compound & space group & case & functional & remark & result \\
\hline
As5 Ga1 In4 & I-4m2 & - & r2SCAN+rVV10 & - & ρ_calc 5.56 g cm⁻³; signed distance to the hull of all other phases (positive above) 12 meV per atom; E_coh 3.25 eV/atom \\
YBCO-124 (Ba2YCu4O8) & - & (061) surface & r2SCAN & - & electron work function 4.7 eV \\
Co4 Ge2 Si7 Th7 & Cmmm & - & r2SCAN & - & mean atomic volume 21 A^3/atom \\
Ca2 Li2 Mg1 Sn2 Te6 & R3m & - & r2SCAN & - & ΔEf -1.1 eV/atom \\
4H-Au & - & - & r2SCAN & - & magnetic moment per atom 0.0 μB/atom \\
As1 Pd4 Zn1 & Pnma & - & r2SCAN & - & elastic shear modulus 29 GPa; E 83 GPa \\
Fe8 Se18 Sn1 & Pnnm & - & r2SCAN+rVV10 & - & ρ_calc 7.05 g cm⁻³; signed distance to the hull of all other phases (positive above) 67 meV per atom; E_coh 3.67 eV/atom \\
BaSrBiScO6 & I-4 & - & r2SCAN & - & magnetic moment per atom 0.0 μB/atom \\
Ca1 Mg3 O12 Si4 & P2/c & - & HSE06 & - & calculated E_gap 6.7 eV \\
Cs3 Nb9 Sb7 & Amm2 & - & r2SCAN+rVV10 & - & ΔEf -0.4 eV/atom \\
Cd1 Ga1 Li1 S8 Se2 Zn7 & P21 & - & r2SCAN & - & mean atomic volume 21 A^3/atom \\
(100) Al1 Cu1 Mg2 Te4 surface & Pc & - & r2SCAN+rVV10 & may be polar & surface energy σ 0.5 J m-2 \\